Simulation summary

CaGa2O4 (calcium gallate) (No. 33) by r²SCAN → electrons per atom (filled shells, Ga 4s) 0.5, band centre from the valence band top (filled shells, Ga 4s) -4.90 eV, electrons per atom (filled shells, Ga 4p) 0.8, band centre from the valence band top (filled shells, Ga 4p) -2.84 eV, electrons per atom (filled shells, O 2p) 5.1, band centre from the valence band top (filled shells, O 2p) -1.62 eV
tetragonal bismuth oxide bromide by r2SCAN+rVV10 → electrons per atom (filled shells, Bi 6s) 1.8, band centre from the valence band top (filled shells, Bi 6s) -8.53 eV, electrons per atom (filled shells, Bi 6p) 1.4, band centre from the valence band top (filled shells, Bi 6p) -3.48 eV, electrons per atom (filled shells, O 2p) 5.0, band centre from the valence band top (filled shells, O 2p) -2.86 eV
Mg2Pt (No. 140) by r²SCAN → electrons per atom (filled shells, Pt 5d) 9.5, band centre from the Fermi level (filled shells, Pt 5d) -3.59 eV
CsBaVTe4 (P21/m) by r2SCAN+rVV10 → electrons per atom (filled shells, Te 5s) 1.8, band centre from the valence band top (filled shells, Te 5s) -10.56 eV, electrons per atom (filled shells, Te 5p) 4.7, band centre from the valence band top (filled shells, Te 5p) -2.05 eV